At the PBE level, ordered Mg₀.₄Hg₀.₂Zn₀.₄Te (space group Cm) (ordered R3m structure with 0% unlike-atom pairs) shows a cell length a of 7.849 Å, a b-axis length of 4.532 Å, a cell parameter along the c axis of 18.71 Å, a ρ_calc of 5.131 g/cm^3 and an average distance from each atom to its closest neighbor of 2.749 Å.
At the rVV10 level, CrMo₃O₁₂ (space group Pm) (uniaxial strain ε = +0.5% along [010]) shows a cell length a of 3.988 Å, a b-axis length of 3.667 Å, a cell parameter along the c axis of 13.86 Å, a ρ_calc of 4.358 g/cm^3, an average distance from each atom to its closest neighbor of 1.748 Å and a minimum first-shell coordination distance d_min of O of 1.579 Å.